Si(100)-(2×1), with one F on each dimer atom, etch step (*Si)SiF3 + H2O(g) → *SiH + SiF3(OH)(g) (H2O breaking the last Si-Si back bond; once the site has reacted with 2 F2), 1.18 nm² cell; r2SCAN+rVV10 (remark: the saddle covers only a later part of the step); transition-state shift in the cell's outward dipole moment, referenced to the surface before the step 0.86 e Å; TS Hirshfeld charge (reacting O atom) -0.11 e; TS Hirshfeld charge (reacting H atom) 0.14 e
amorphous SiO₂ surface with 1.4 free OH/nm², etch step (*O)SiF3 + HF(g) + H2O(g) → *OH + H2O(g) + SiF4(g) (HF breaking the last Si-O back bond, with H2O as the proton's relay; once the site has reacted with 2 HF), at the Si that starts bonded to F at 1.56, F at 1.57, F at 1.58 and O at 1.59 Å, whose 1.59 Å bond breaks, 1.45 nm² cell; r2SCAN+rVV10 (remark: one patch of a glass that a learned potential made; one site of one small amorphous model; the surface is metastable, as it has a lower form); Δμ_⊥ per cell (outward positive, post-step minus pre-step surface, any gas product gone) 0.27 e Å